First-principles data

AlF adlayer on the Al-terminated Ni₂Al₃ (10-11) facet, 1.21 nm² cell / rev-vdW-DF2 (remark: not checked against measurements) / mean energy of adsorption per adsorbed species at 0.8 nm⁻² (more negative = stronger binding, zero = unbound): -2.02 eV / mean energy of adsorption per adsorbed species at 8.3 nm⁻² (more negative = stronger binding, zero = unbound): -2.00 eV / mean energy of adsorption per adsorbed species at 10.8 nm⁻² (more negative = stronger binding, zero = unbound): -1.94 eV / mean energy of adsorption per adsorbed species at 11.6 nm⁻² (more negative = stronger binding, zero = unbound): -1.90 eV / mean energy of adsorption per adsorbed species at 12.4 nm⁻² (more negative = stronger binding, zero = unbound): -1.83 eV
adlayer of vtms on Al/Cu-terminated θ-CuAl2(101), 1.41 nm² cell, vtms: vinyltrimethylsilane, SiC5H12 / rev-vdW-DF2 (remark: not checked against measurements) / mean energy of adsorption per adsorbed species at 0.7 nm⁻² (more negative = stronger binding, zero = unbound): -0.89 eV / mean energy of adsorption per adsorbed species at 1.4 nm⁻² (more negative = stronger binding, zero = unbound): -0.86 eV / mean energy of adsorption per adsorbed species at 2.1 nm⁻² (more negative = stronger binding, zero = unbound): -0.89 eV / mean energy of adsorption per adsorbed species at 2.8 nm⁻² (more negative = stronger binding, zero = unbound): -0.86 eV
CH₃ adlayer on the Al-terminated NiAl (100) facet, 1.0 nm² cell / RPBE//rev-vdW-DF2 (remark: not checked against measurements) / mean energy of adsorption per adsorbed species at 11.0 nm⁻² (more negative = stronger binding, zero = unbound): -1.43 eV
an adlayer of chd on Ir(100), 1.19 nm² cell, chd: 1,3-cyclohexadiene / r²SCAN+rVV10//rev-vdW-DF2 (remark: not checked against measurements) / mean energy of adsorption per adsorbed species at 0.8 nm⁻² (more negative = stronger binding, zero = unbound): -3.39 eV / mean energy of adsorption per adsorbed species at 1.7 nm⁻² (more negative = stronger binding, zero = unbound): -3.37 eV / mean energy of adsorption per adsorbed species at 2.5 nm⁻² (more negative = stronger binding, zero = unbound): -2.86 eV / mean energy of adsorption per adsorbed species at 3.4 nm⁻² (more negative = stronger binding, zero = unbound): -2.64 eV
NO-covered Rh(100), 1.16 nm² cell / rev-vdW-DF2 (remark: at best metastable in rev-vdW-DF2; a forced packing, past saturation) / mean energy of adsorption per adsorbed species at 15.5 nm⁻² (more negative = stronger binding, zero = unbound): -1.86 eV